Task: estimate the DFT-HSE06 result for a carbon–vacancy defect pair (C_N–V_Al) in wurtzite AlN (charge -1, spin 1/2, about Cs symmetry, nucleus: Al with 4 N at 1.87 to 1.89 Å, 1.87 Å from the atom with the most spin, mean of 2 alike) (remark: this charge is never the stable one; the isotropic part lacks core polarization).
Answer: a_iso(²⁷Al) -28.7 MHz and ²⁷Al dipolar hyperfine coupling b (A∥ = a_iso + 2b) 1.30 MHz

Q: What does DD-r2SCAN give for a bromine-for-oxygen substitution (Br_O) in corundum (Al2O3) (net magnetization 0 μB (q = +1), 1 μB (q = 0)) (remark: one charge is never the lowest (negative U); one vibration describes it poorly; from an extrapolated curve; such barriers missed their lab check, and real ones can be far lower)?
A: The classical electron trapping barrier from configuration-coordinate potential energy curves, defect charge +1 before capture is 0.48 eV and the Marcus barrier for electron capture in charge state +1 is 0.34 eV.

Task: estimate the r2SCAN+rVV10 result for baddeleyite-type (P21/c) HfO2 with 12.5% Ta substitution and 3.12% charge-compensating vacancies, both as a share of cation sites (zero pressure, one Hf27Ta4O64 SQS).
Answer: theoretical density 10.052 g/cc and effective frequency of the polar phonons 343 cm^-1

Task: estimate the ωB97M-V//ωB97X-D3(BJ) result for the gas-phase dissociative ionization e⁻ + WF5(OEt) → WF4(OEt)⁺ + F + 2 e⁻ (remark: not checked against measurements).
Answer: minimum energy thermochemically required for the reaction at 0 K 12.72 eV

Q: What does ωB97M-V//ωB97X-D3(BJ) give for gaseous ZnEt2(NCMe) (name: (acetonitrile)diethylzinc) (remark: the ion is at best metastable)?
A: The N 2p weight in the excess-electron MO of the relaxed anion is 37 %, the C 2p weight in the excess-electron MO of the relaxed anion is 31 %, the C 2s weight in the excess-electron MO of the relaxed anion is 13 %, the H 1s weight in the excess-electron MO of the relaxed anion is 6 %, the proportion of the additional electron's orbital in the relaxed negative ion not described by the free atoms' occupied shells is 13 % and the RMS radius of the excess-electron orbital in the relaxed anion is 1.9 Å.

Task: estimate the LAK + Landauer transport result for the Al-terminated θ-CuAl2(110) / 3 atomic planes of Ta-terminated rock-salt TaN(111) / Al-terminated θ-CuAl2(110) junction (listed from the bottom up, matched at 3:7:3 surface cells, strained by up to 2.1%, each crystal's close-packed rows turned from the last one's by 17° then 17°) (remark: the same calculation in r2SCAN missed its lab check on sharp joins of pure metals; an idealized interface; a layer is distorted or partly rebuilt; may not be converged).
Answer: RA product 2.24 fΩ m², average electron reflection coefficient 66.3 % and Landauer conductance divided by cross-sectional area 0.2963 ×10¹⁵ S/m²

Task: estimate the rev-vdW-DF2 result for chlorine ad-atom on a free-standing single sheet of hexagonal BN.
Answer: favored charge state with the Fermi energy at the gap centre -1 e

Task: estimate the ωB97X-D3(BJ) result for the transition state of the gas-phase protolysis MoO2Cl2 + HCOOH → MoO2(HCOO)Cl + HCl (singlet path).
Answer: r(H–Cl) for the bond being formed 1.37 Å and Mayer bond order of the forming H-Cl bond 0.77

Q: What does optB88-vdW//rev-vdW-DF2 give for the reaction CN* → C* + N* on Co(0001) (remark: the same calculation in rev-vdW-DF2 missed its lab check)?
A: The intrinsic activation energy of the surface step, from the adsorbed reactant is 1.89 eV.

Task: estimate the r2SCAN-D4//ωB97X-D3(BJ) result for the loss of O⁻ from SeO2F2 on gas-phase electron attachment to leave neutral SeOF2 (remark: not checked against measurements).
Answer: minimum energy thermochemically required for the reaction at 0 K 0.76 eV

Task: estimate the ωB97M-V//ωB97X-D3(BJ) result for the gas-phase dissociation BMeBr⁻ → BMe + Br⁻ (remark: not checked against measurements).
Answer: D(0 K) 0.76 eV

Q: What does r2SCAN molecular dynamics give for the recoil ejection of Cl from the surface of Cl-modified TiN(100) (11.2 Cl nm⁻² added to the bare surface) (0.71 nm² slab at 0 K, outermost Cl with 1 bond to substrate Ti, launched at 3.312 eV along the outward normal, single run) (remark: the fragment may still share charge with the slab where its flight was stopped)?
A: The normal kinetic energy of the Cl atom at 14.25 fs is 2.43 eV, the normal kinetic energy of the Cl atom at 27.6 fs is 1.57 eV, the normal kinetic energy of the Cl atom at 47.24 fs is 0.94 eV and the normal kinetic energy of the Cl atom at 72.51 fs is 0.67 eV.

Q: What does DFT-r2SCAN give for an O atom (bonded to 2 In, 1 Ga and 1 Zn; 3.97 Å from the defect) at interstitial H (charge -1; as a hydroxyl; nearest metals Ga at 2.5 Å, Ga at 2.6 Å, Ga at 2.6 Å, In at 2.7 Å and Ga at 3.4 Å) in amorphous indium gallium zinc oxide with an atomic ratio of In:Ga:Zn = 1:2:1 (remark: such values missed their lab check; a learned potential made the glass; metals trap two of the electrons, and in HSE06 such forms are almost never as stable as charge +1; includes a lasting rearrangement of the glass)?
A: The ¹⁷O NMR quadrupolar coupling parameter C_Q is -2.48 MHz and the η (EFG) is 0.11.

Q: What does DFT-HSE06 give for a mercury-for-magnesium substitution (Hg_Mg) in rock-salt MgO (lowest-energy configuration for each charge state) (remark: not checked against measurements)?
A: The relaxation volume ΔV_rel of the +1 charge state, Fermi energy at the valence band edge is 10.7 Å³ and the charge-state +1 relaxation volume, Fermi level pinned to the conduction band edge is 21.1 Å³.

Task: estimate the binary-encounter-Bethe (BEB) theory on Hartree-Fock orbitals with an ωB97M-V threshold result for gaseous PtCl2 (name: platinum dichloride) (remark: not checked against measurements; Hartree-Fock's electronic state may differ from DFT's).
Answer: total electron impact ionisation cross-section at 100 eV 10.4 Å², total electron impact ionisation cross-section at 200 eV 8.38 Å², total electron impact ionisation cross-section at 500 eV 4.98 Å² and total electron impact ionisation cross-section at 1000 eV 3.04 Å²

Q: What does r2SCAN+rVV10 on r2SCAN geometries give for one impact of a neutral 15 eV Ar atom on bare Si(100)-p(2×2) surface with asymmetric dimers (incident along the normal, aimed at a point 0.1 Å from the middle of the widest gap between the top atoms, on a line that passes 2.00 Å from Si 1.4 Å below the top and 0.10 Å from Si 2.7 Å below the top, slab at 0 K, at the moment of the greatest force on the projectile) (remark: not checked against measurements; one trajectory, not a mean)?
A: The PE vs. resting slab + distant projectile is 9.09 eV.